At the evGW0@r2SCAN level, Cu4ZrSnS6 (Cm, #8) shows a calculated E_gap of 0.53 eV.
According to DD-r2SCANH, NaAg2AlF6 (Fm-3m, #225) (at 4.5 GPa) has a calculated E_gap of 6.67 eV.
According to DFT (PBEsol), Al2InAs3 (Cmc21) (+0.75% uniaxial strain along [001]) has an atomic volume of 24.6 Å3/atom.
According to DFT (PBEsol), BaCaPb4 (Pnma, #62) (+4.5% biaxial strain in the (010) plane) has an atomic volume of 34.2 Å3/atom.
At the OFR2 level, Mg3YTe4 (Cmmm, #65) (remark: doubtful: it includes the strain energy of another functional's geometry) shows an E_f of -1.00 eV atom⁻¹.
According to r2SCAN meta-GGA, Ta2NbMo5 (I4/mmm, #139) has an E_f of -0.16 eV atom⁻¹.
According to SCAN, V3Se2Te4 (P3m1, #156) has a net magnetic moment μ of 0.34 Bohr magnetons per atom.
According to rev-vdW-DF2, WRu3 (Pm-3m, #221) has an atomic volume of 14.1 Å3/atom.
According to r2SCAN meta-GGA, Cs2PbO2 (P-1, #2) has a CBM effective mass of 0.77 m_0.
According to TM, Ni2CoCuIn2 (P3m1, #156) (+3% biaxial strain in the (0001) plane, other dimensions held) has a DOS within ~0.2 eV of EF of 0.553 states/eV per atom, a DOS spin polarization near EF of -16.21 % and a maximum local spin moment of 1.268 Bohr magnetons.
At the PET-OMat-S (machine-learned potential) level, ZrPt3S8 (P-3m1, #164) (remark: doubtful: it includes the strain energy of another functional's geometry) shows an E_f of -0.66 eV atom⁻¹.
According to PET-OMat-S (machine-learned potential), NbAu (P4/mmm) (+2% biaxial strain in the (001) plane, other dimensions held) has an energy difference ΔE with respect to the unstrained lattice of 16.53 meV atom⁻¹ and a mean in-plane stress σ∥ (positive = tensile) of 7.328 GPa.
At the DFT (PBEsol) level, Pt4GeS4Se (R3m, #160) shows an atomic volume of 16.3 Å3/atom.
According to HISS, Ba2WTiO6 (Fm-3m) has a calculated E_gap of 0.00 eV.
At the DFT (PBEsol) level, Sr3MnBi2O9 (P-3m1, #164) shows a DOS within ~0.4 eV of EF of 0.091 states/eV per atom, a DOS spin polarization near EF of 9.71 % and a maximum local spin moment of 2.665 Bohr magnetons.
At the DFT-LDA level, Pt7Ni (Fm-3m, #225) (spins ferromagnetic) shows a DOS within ~0.4 eV of EF of 1.496 states/eV per atom, a DOS spin polarization near EF of -18.22 % and a maximum local spin moment of 0.832 Bohr magnetons.
According to DFT (PBEsol), K5AgO2Po (P4/mmm, #123) has a hole effective mass (harmonic mean over directions) of 1.457 m_0, a Hill-averaged shear modulus GH of 10.79 GPa, a Young's modulus (Voigt–Reuss–Hill average) of 27.98 GPa, an elastic constant C11 of 41.47 GPa and an elastic constant C12 of 8.91 GPa.
At the GW (G0W0 from HSE06) level, Li2CdSiSe4 (Pmn21) shows a calculated smallest direct gap of 3.715 eV and an optical transition energy (median) of 7.723 eV.
At the DFT-LDA level, BeOsSi (I4mm) shows a calculated E_gap of 0.44 eV.
According to DFT-LDA, KRbCd2Sb2Cl12 (C2, #5) has a CBM effective mass of 1.07 m_0.
According to vdW-DF2, Bi2LaAlO6 (P4/mmm) has a DOS within ~0.2 eV of EF of 0.078 states/eV per atom.
According to MS1, AgGaSe2 (Pmn21, #31) (remark: doubtful: it includes the strain energy of another functional's geometry) has an energy relative to the ordered I-42d structure of 81.73 meV atom⁻¹.
At the DFT (PBEsol) level, CuC2N3 (Pnma, #62) (remark: doubtful) shows a CBM effective mass of 0.70 m_0.
According to PET-OMat-S (machine-learned potential), FeMoO4 (Cmcm, #63) has an atomic volume of 14.4 Å3/atom.
According to r2SCAN meta-GGA, V3GeN (Cmcm) (+3.6% biaxial strain in the (001) plane, other dimensions held) has an average nearest-neighbour interatomic distance of 2.133 angstrom, a minimum distance from V to its nearest neighbors of 1.970 angstrom and a longest V bond length in the first coordination shell of 2.053 angstrom.
At the DFT (PBEsol) level, YCu2Sn2 (P4/nmm, #129) (-2% biaxial strain in the (001) plane) shows a DOS within ~0.2 eV of EF of 0.325 states/eV per atom and a mean in-plane stress σ∥ (positive = tensile) of -2.082 GPa.
At the DFT (PBEsol) level, PtZn3 (I4/mmm, #139) shows an atomic volume of 13.7 Å3/atom.
According to GFN1-xTB (tight binding), Nb2SeS (Pmm2, #25) (Pmm2 order with 50% unlike pairs) has a DOS within ~0.4 eV of EF of 1.816 states/eV per atom.
At the r2SCAN meta-GGA level, ZnMg5Se4Te2 (P3m1, #156) shows a hole effective mass (harmonic mean over directions) of 0.539 m_0.
At the r2SCAN meta-GGA level, Mn5Te4 (I4/m, #87) (spins ferromagnetic) shows a lattice parameter along the a axis of 10.49 angstrom, a lattice constant c of 4.081 angstrom, a density of 5.807 g/cc and an average nearest-neighbour interatomic distance of 2.876 angstrom.
At the OFR2 level, 15R-SiC (R3m, #160) (-0.8% uniaxial strain along [1-100]) shows a CBM effective mass of 0.35 m_0. Measurements on unstrained SiC (15R, R3m) find an electron mass of 1 m_e.
According to HSE06 hybrid DFT, PbMgSSe (R3m, #160) (R3m order with 50% unlike pairs) has an energy relative to the ordered R-3m structure of -5.401 meV atom⁻¹.